Computed values

LAK on r2SCAN geometries run on GaN:Ge (P63mc, [Ge] = 1.2×10²¹ cm⁻³, 2.78% of N sites), neutral dopants in a periodic supercell, undoped r2SCAN lattice parameters, without SOC (remark: not checked against measurements; the valence band edge is ill-defined) finished: theoretical mean energy of the second-lowest majority-spin impurity band in the gap (above the valence band edge) = 0.82 eV, theoretical bottom of the second-lowest majority-spin impurity band in the gap (above the valence band edge) = 0.71 eV, theoretical top of the second-lowest majority-spin impurity band in the gap (above the valence band edge) = 1.07 eV, filling of the second-lowest majority-spin impurity band in the gap = 100 %, share on Ge of the second-lowest majority-spin impurity band in the gap = 29 %, percentage of the second-lowest-energy majority-spin dopant-induced gap band residing on atoms next to germanium = 23 %
TASK on r2SCAN geometries run on β-phase Ga₂O₃ (C2/m) doped on Ga sites to Mo/(Mo + Ga) = 2.5 at.% (9.5×10²⁰ Mo atoms/cm³), ordered neutral dopants, site CN = 6 (O neighbors), undoped-host lattice (r2SCAN), w/o SOC (remark: not checked against measurements) finished: theoretical mean energy of the second-lowest majority-spin impurity band in the gap (above the valence band edge) = 2.86 eV, theoretical bottom of the second-lowest majority-spin impurity band in the gap (above the valence band edge) = 2.85 eV, theoretical top of the second-lowest majority-spin impurity band in the gap (above the valence band edge) = 2.88 eV, filling of the second-lowest majority-spin impurity band in the gap = 100 %, share on Mo of the second-lowest majority-spin impurity band in the gap = 79 %, percentage of the second-lowest-energy majority-spin dopant-induced gap band residing on atoms next to molybdenum = 15 %
DFT-r2SCAN run on C2/m β-Ga₂O₃ with 8.33% Mo-for-Ga substitution (3.2×10²¹ dopants per cm³), ordered neutral dopants, site CN = 6 (O neighbors), undoped-host lattice (r2SCAN), w/o SOC (remark: not checked against measurements) finished: theoretical mean energy of the second-lowest majority-spin impurity band in the gap (above the valence band edge) = 2.74 eV, theoretical bottom of the second-lowest majority-spin impurity band in the gap (above the valence band edge) = 2.62 eV, theoretical top of the second-lowest majority-spin impurity band in the gap (above the valence band edge) = 2.84 eV, filling of the second-lowest majority-spin impurity band in the gap = 100 %, share on Mo of the second-lowest majority-spin impurity band in the gap = 79 %, percentage of the second-lowest-energy majority-spin dopant-induced gap band residing on atoms next to molybdenum = 14 %
DFT-r2SCAN run on hexagonal SiC (4H, P6₃mc) with 1.3×10²¹ Ga atoms/cm³ occupying 2.78% of the C positions, neutral impurity under periodic boundary conditions, hexagonal-layer site surrounded by 4 Si, site-symmetry group 3m, cell held at the undoped r2SCAN lattice, without spin-orbit coupling (remark: not checked against measurements; another form is close in energy, and other methods may prefer it; the valence band edge is ill-defined) finished: theoretical mean energy of the second-lowest majority-spin impurity band in the gap (above the valence band edge) = 0.72 eV, theoretical bottom of the second-lowest majority-spin impurity band in the gap (above the valence band edge) = 0.59 eV, theoretical top of the second-lowest majority-spin impurity band in the gap (above the valence band edge) = 1.28 eV, filling of the second-lowest majority-spin impurity band in the gap = 98 %, share on Ga of the second-lowest majority-spin impurity band in the gap = 30 %, percentage of the second-lowest-energy majority-spin dopant-induced gap band residing on atoms next to gallium = 24 %
DFT-r2SCAN run on GaN (P63mc) with Si on 6.25% of the N sites (2.7×10²¹ cm⁻³), periodic array of neutral dopants, at the undoped r2SCAN lattice, no spin-orbit coupling (remark: not checked against measurements; the valence band edge is ill-defined) finished: theoretical mean energy of the second-lowest majority-spin impurity band in the gap (above the valence band edge) = 1.21 eV, theoretical bottom of the second-lowest majority-spin impurity band in the gap (above the valence band edge) = 0.64 eV, theoretical top of the second-lowest majority-spin impurity band in the gap (above the valence band edge) = 1.76 eV, filling of the second-lowest majority-spin impurity band in the gap = 80 %, share on Si of the second-lowest majority-spin impurity band in the gap = 25 %, percentage of the second-lowest-energy majority-spin dopant-induced gap band residing on atoms next to silicon = 32 %
DFT-r2SCAN run on 3C-SiC (F-43m) with Al on 3.7% of the C sites (1.8×10²¹ cm⁻³), periodic array of neutral dopants, at the undoped r2SCAN lattice, no spin-orbit coupling (remark: not checked against measurements; the valence band edge is ill-defined) finished: theoretical mean energy of the second-lowest majority-spin impurity band in the gap (above the valence band edge) = 1.23 eV, theoretical bottom of the second-lowest majority-spin impurity band in the gap (above the valence band edge) = 0.92 eV, theoretical top of the second-lowest majority-spin impurity band in the gap (above the valence band edge) = 1.54 eV, filling of the second-lowest majority-spin impurity band in the gap = 99 %, share on Al of the second-lowest majority-spin impurity band in the gap = 20 %, percentage of the second-lowest-energy majority-spin dopant-induced gap band residing on atoms next to aluminum = 30 %
TASK on r2SCAN geometries run on hexagonal SiC (4H, P6₃mc) with 3.0×10²¹ Ga atoms/cm³ occupying 6.25% of the C positions, neutral impurity under periodic boundary conditions, hexagonal-layer site surrounded by 4 Si, site-symmetry group 3m, cell held at the undoped r2SCAN lattice, without spin-orbit coupling (remark: not checked against measurements; another form is close in energy, and other methods may prefer it; the valence band edge is ill-defined) finished: theoretical mean energy of the second-lowest majority-spin impurity band in the gap (above the valence band edge) = 1.63 eV, theoretical bottom of the second-lowest majority-spin impurity band in the gap (above the valence band edge) = 0.60 eV, theoretical top of the second-lowest majority-spin impurity band in the gap (above the valence band edge) = 2.47 eV, filling of the second-lowest majority-spin impurity band in the gap = 77 %, share on Ga of the second-lowest majority-spin impurity band in the gap = 37 %, percentage of the second-lowest-energy majority-spin dopant-induced gap band residing on atoms next to gallium = 30 %